* initially bare cubic TaN(100), then modified (N replaced by O: 1.3 per nm²), recoil ejection of O from the surface, outermost O coordinated to 1 Ta of the surface, kicked straight out along the normal, lateral cell area 0.77 nm², 0 K: r²SCAN interatomic distance in the O–Ta bond to the surface before momentum transfer 1.73 Å, initial Bader charge of the O recoil atom -0.96 e, average net atomic charge (Bader) per Ta atom bonded to it before the recoil is applied 2.46 e